Crystal & System & Functional & Remark & Intensity-weighted band centre (harmonic) [1/cm] \\
\hline
α-cristobalite SiO2(101) with 4.9 single silanols per nm² & band of the bend of CH bonded to two C and Ir (mixed with the C-C stretch of CH2 bonded to two C; the 5th highest in wavenumber of 8 such; 2 modes per cell) at the reacting site after the step O-H* + Ir(EtCp)(cod) → O-Ir(cod)* + EtCpH (cod = 1,5-cyclooctadiene), 1.6 nm² cell & r2SCAN+rVV10 & such values missed their lab check in r2SCAN+rVV10; the product may have lower forms & 988 \\